With r²SCAN molecular dynamics, we obtain for the recoil ejection of Ge from the surface of bare Ge(111), with adatoms and rest atoms (2×2) (outermost Ge atom (4 Ge–Ge bonds to the surface) given a recoil energy of 5.939 eV along the outward normal, 1.66 nm² cell, 0 K, single trajectory) an out-of-plane kinetic energy of the germanium atom at 14.58 fs of 5.02 eV, an out-of-plane kinetic energy of the germanium atom at 27.55 fs of 3.84 eV, an out-of-plane kinetic energy of the germanium atom at 46.01 fs of 2.50 eV, an out-of-plane kinetic energy of the germanium atom at 69.19 fs of 1.54 eV, an out-of-plane kinetic energy of the germanium atom at 93.47 fs of 0.99 eV and an out-of-plane kinetic energy of the germanium atom at 128.84 fs of 0.67 eV.